The (10-10) surface of LaNi<sub>2</sub>In (P6<sub>3</sub>/mmc, no. 194) (film thickness 11.5 Å) was studied in PET-OMat-S (machine-learned potential), where its E<sub>surf</sub> equals 1.28 J/m2.
The (110) surface of Sc4PdAg3 (P4/mmm) (4.7 Å film) was studied in PBEsol, where its E<sub>surf</sub> equals 1.26 J/m2.